Al5InP2As4 (space group P3m1), +1% uniaxial strain along [1-100] by evGW@r²SCAN → calculated bandgap energy 1.3 eV
tetragonal Y$_{2}$FePt$_{3}$Si$_{4}$ (space group P$\bar{4}$m2) by SevenNet-l3i5 (machine-learned potential) → lowest ω$_{opt}$(Γ) (< 0 if imaginary) 58.40 cm^-1
monoclinic Sn$_{6}$Ge$_{7}$Pb$_{3}$ (space group Pm) by TPSS → DOS within ~0.4 eV of E$_{F}$ 0.205 states/eV per atom
VSnS3Se (space group Ima2), +2% biaxial strain in the (001) plane, other dimensions held by DFT-PBEsol → DOS within ~0.4 eV of E$_{F}$ 0.523 states/eV per atom, spin polarization P close to the Fermi level 25.39 %, maximum spin magnetic moment on a single atom 0.743 μ_B, energy relative to the unstrained structure 3.835 meV atom⁻¹, avg. in-plane stress (+ = tension) 1.349 GPa